In2BaTeSe3 in C2, no. 5, -1% biaxial strain in the (100) plane by GGA-PBEsol => static dielectric constant 12.7
AgBGeO4 in I-4, no. 82 by GGA-PBEsol => static dielectric constant 7.9
Ga2CdSe4 in P-42m, no. 111, on the lattice of CdGa2S4 by r²SCAN => static dielectric constant 9.6 [measured: unstrained Ga2CdSe4 (I-4): static permittivity = 9.7 (in the basal plane)]
CaSr2BaTe4 in P2/m, no. 10 by GGA-PBEsol => static dielectric constant 12.9